Simulation summary

* 4H-SiC [P63mc], Ba on C's site, 4H polytype, hexagonal (h) C site, charge +2, 2 unpaired electrons, no free-carrier scattering, 1e20 defects/cm³, averaged over directions: PBEsol (partly with r2SCAN force constants) + T-matrix and Boltzmann transport (remark: the same calculation in r2SCAN missed its lab check on dopants that give free carriers; the defect's scattering is probably a little low; leaves out scattering by the defect's spin or reorientation; from a small supercell, whose images affect the defect strongly; sensitive to a small gap between the defect's levels) lattice thermal conductivity κ$_L$ at 300 K including only the force-constant perturbation of the defect 151 W/m·K